[rev-vdW-DF2] rhombohedral trinickel carbide, ε_biax = +2% in the (10-10) plane: V/N = 9.9 A^3/atom
[BEEF-vdW] W2SiGe [Pmmm]: formation energy per atom = 0.39 eV atom⁻¹